Q: What does r²SCAN give for a C dopant on a Si site in beta-trisilicon tetranitride?
A: The metastable ε(0/-1) − Ev is 3.55 eV, the metastable ε(-1/-2) − Ev is 3.63 eV and the metastable ε(-2/-3) − Ev is 4.66 eV.

Q: What does r²SCAN give for a Si dopant on a Ge site paired with a Ge monovacancy in rutile germanium(IV) oxide (remark: Si_Ge–v_Ge(+2) can rearrange into a lower defect; Si_Ge–v_Ge can rearrange into a lower defect)?
A: The metastable ε(+2/+1) − Ev is -0.47 eV.

Task: estimate the r²SCAN result for a Ba dopant on a Hf site paired with an In dopant on a Hf site in monoclinic hafnium(IV) oxide (remark: the host may rearrange around Ba_Hf–In_Hf(-1)).
Answer: metastable ε(-1/-2) − Ev 1.15 eV

Q: What does HSE06 give for Mg on Ga's site next to P on N's site in wurtzite GaN (space group P63mc) (remark: Mg_Ga–P_N(+5) may not be converged; Mg_Ga–P_N can rearrange into a lower defect)?
A: The metastable ε(+5/+4) − Ev is 1.75 eV and the metastable Ec − ε(+5/+4) is 1.44 eV.